Computed values

At the GGA-PBE level, Ni substituting for Rh in Li4RhH4 (space group I4/m) (1 in 4) shows a density of states within about 0.4 eV of the Fermi level of 0.142 states/eV per atom.